C3IN (P21/m) (at 3 GPa) was studied in DFT-LDA, where its computed smallest valence-to-conduction band gap at the same k-point equals 2.906 eV.

VTaZr$_2$Ge$_2$ (Immm, #71) was studied in r²SCAN, where its ΔE$_f$ equals -0.7 eV per atom.

ordered Cd$_{0.4}$Hg$_{0.6}$S (R3m, #160) (uniaxial [1-100] strain of -1.2%) was studied in GGA-PBEsol, where its volume per atom equals 25 Å3/atom.

Within DFT-LDA, Pt$_5$PdB$_2$ (Immm, #71) (remark: doubtful: it includes the strain energy of another functional's geometry) is found to have a ΔE$_f$ of -0.2 eV per atom.

Within r²SCAN+D3(BJ), V$_5$Se$_2$ (I4/mmm, #139) is found to have a ΔE$_f$ of -0.4 eV per atom.

orthorhombic SnTi$_3$ (biaxial ε$_∥$ = -4.5%, (001) plane) was studied in OFR2, where its volume per atom equals 16 Å3/atom.

Within BEEF-vdW, Ni$_2$Ti (Immm, #71) is found to have a volume per atom of 13 Å3/atom.

AlB$_6$Sb$_7$ (R3, #146) was studied in TASK, where its electron effective mass equals 0.29 m₀.

Within r²SCAN, V8O15 (P-1) (+1.5% uniaxial strain along [010]) is found to have a longest V bond length in the first coordination shell of 2.147 angstrom and a mean lateral strain ε$_{lat}$ of -0.359 %.

RbCdF3 (P4/mmm) (on the lattice of RbCoF3) was studied in HSE, where its computed VBM–CBM gap equals 5.3 eV.

Within r²SCAN, ZrAu$_2$K$_2$Te$_4$ (C2, #5) is found to have a ΔE$_f$ of -0.8 eV per atom.

C$_{16}$H$_{12}$O$_2$Se$_9$ (P-1, #2) was studied in DFT-LDA, where its direction-averaged hole mass m$_h$ (harmonic mean) equals 1.755 m₀.

Within DD-r²SCANH, 21H-silicon carbide (ε$_{biax}$ = +2% in the (0001) plane, all other strains zero) is found to have a computed VBM–CBM gap of 2.7 eV. As measured, unstrained SiC (4H, P63mc) has a band gap of 3.3 eV (indirect).

Within GGA-PBEsol, AgZn$_2$Fe (P4/mmm, #123) is found to have an electronic density of states near the Fermi level (within about 0.2 eV) of 0.453 states/eV per atom, an average Fermi velocity of 5.155 10⁵ m/s, a spin polarization near the Fermi level of -43.91 %, a highest spin magnetic moment among all atomic sites of 2.108 Bohr magnetons, an E$_{MCA}$ (positive: easy axis, negative: easy plane) of 0.112 meV per atom and a volumetric magnetocrystalline anisotropy K$_{mc}$ (positive for easy axis, negative for easy plane) of 1.325 MJ/m³.

Ni8Ag (I4/mmm) was studied in DFT-LDA, where its magnetic moment per atom equals 0.5 μB/atom.

Within PET-OMAD-S (machine-learned potential), PbZn$_2$Ba$_2$ (C2/c, #15) is found to have an incompressibility of 28 GPa.

Within GGA-PBEsol, KH$_2$PO$_3$S (Cm, #8) (ε$_{biax}$ = +3% in the (001) plane, all other strains zero) is found to have an electron effective mass of 0.45 m₀.

Within r²SCAN+D3(BJ), C14H14F2N2OZn (P-1) is found to have a ΔE$_f$ of -0.3 eV per atom.

CuCsAs (C2/m, #12) (biaxial ε$_∥$ = -1%, (100) plane) was studied in PET-OMAD-S (machine-learned potential), where its E$_{strain}$ equals 1.056 meV per atom and its average of the two in-plane principal stresses (tension taken as positive) equals -0.572 GPa.

Within r²SCAN+D4, C$_{11}$H$_{24}$Cl$_6$Ga$_2$Te$_2$ (P-1, #2) is found to have an electron effective mass of 2.27 m₀.

Li$_3$La$_3$Sb$_4$ (I-43d, #220) was studied in evGW@r²SCAN, where its computed smallest valence-to-conduction band gap at the same k-point equals 0.454 eV.

Within r²SCAN, TaRuPb$_2$O$_6$ (P4/mmm, #123) is found to have a crystal density of 10.14 g/cm^3, an average nearest-neighbour interatomic distance of 2.128 angstrom, a lattice parameter a of 4.022 angstrom, a c lattice constant of 8.021 angstrom and a ⟨d⟩ from the Ru site to its 6 NNs of 2.024 angstrom.

Within SevenNet-0 (machine-learned potential), V$_2$NbGe$_6$ (C222, #21) is found to have a volume per atom of 16 Å3/atom.

In3CdBi (P21/m) was studied in GGA-PBEsol, where its crystal density equals 8.494 g/cm^3, its average nearest-neighbour interatomic distance equals 3.174 angstrom, its lattice parameter a equals 4.689 angstrom, its length of lattice vector b equals 4.993 angstrom, its c lattice constant equals 11.34 angstrom and its lattice angle β of the conventional cell equals 101.4 degrees.